Calculated properties

[LAK] Sc₃S₄ (space group No. 65), P_S center (4-fold site), dopant: P, 25%: DOS within ~0.4 eV of EF = 0.167 states/eV per atom
[HSE06] Zr₃NbCo₈ (space group No. 160), Ta_Zr center (next to 12 Co, 1 Nb and 3 Zr), dopant: Ta, 11.1% (remark: doubtful: the cells may differ in a second way, such as a distortion that only some of them made, so their differences needn't come from the stated change): DOS within ~0.4 eV of EF = 0.787 states/eV per atom
[PBEsol] PrBi2O4Br (space group P4/mmm), neutral O interstitial, 32-atom cell: DOS within ~0.4 eV of EF = 0.751 states/eV per atom, DOS spin polarization near EF = 93.15 %, maximum local spin moment = 1.643 Bohr magnetons
[LDA (VWN)] Y₆As₅S (space group No. 12): DOS within ~0.4 eV of EF = 0.186 states/eV per atom
[BEEF-vdW] Ta₅W₂CN₆ (space group No. 156), Nb_Ta center (site 3 of 5), dopant: Nb, 20%: DOS within ~0.4 eV of EF = 0.307 states/eV per atom
[vdW-DF2] SrAu₂AgZn₂ (space group No. 164), neutral Auᵢ center, 36-atom simulation cell: DOS within ~0.4 eV of EF = 0.377 states/eV per atom
[r2SCAN+rVV10] Co₃Sn₂ (space group No. 166): DOS within ~0.4 eV of EF = 0.565 states/eV per atom, DOS spin polarization near EF = -36.16 %, maximum local spin moment = 1.615 Bohr magnetons
[BEEF-vdW] CsCl-type RuSi, Ir_Ru center, 1 of 16 replaced: DOS within ~0.4 eV of EF = 0.249 states/eV per atom
[OFR2] LaRh₆Si₃Sb (space group No. 187), neutral V_Rh center (4-fold site), 33-atom simulation cell: DOS within ~0.4 eV of EF = 0.428 states/eV per atom
[PBEsol] Ta₄VN₅ (space group No. 187), neutral Bᵢ center, 40-atom simulation cell: DOS within ~0.4 eV of EF = 0.197 states/eV per atom
[HISS] perovskite Ti₃AlC, Sc_Ti center, 1 of 24 replaced: DOS within ~0.4 eV of EF = 0.432 states/eV per atom
[BEEF-vdW] TaMoAs₄ (space group No. 8), Nb_Ta center, 1 of 6 replaced: DOS within ~0.4 eV of EF = 0.456 states/eV per atom
[PBEsol] HfZrSbAs (space group No. 164): DOS within ~0.4 eV of EF = 0.292 states/eV per atom
[PBEsol] Pt₈Cu (space group No. 139), Ni_Pt center (next to 2 Cu and 10 Pt), dopant: Ni, 4.17%: DOS within ~0.4 eV of EF = 1.339 states/eV per atom, DOS spin polarization near EF = -3.62 %, maximum local spin moment = 0.514 Bohr magnetons
[BLYP] IrPdNi₂Si₂ (space group No. 99): DOS within ~0.4 eV of EF = 0.382 states/eV per atom
[r2SCAN] NbSiSb (space group No. 129): DOS within ~0.4 eV of EF = 0.195 states/eV per atom